First-principles data

compound, case, functional, remark, "vacancy-mechanism activation energy referenced to W self-diffusion, ΔE_m − E_b with E_b positive for attraction [eV]"
Li substituting for W in amorphous W50Si20N30, "mean across local environments, one per site", PBEsol on r2SCAN geometries, not checked against measurements; a learned potential made the glass; only 1 site gave a value; sites were chosen for an easy hop of the host's atom, -1.17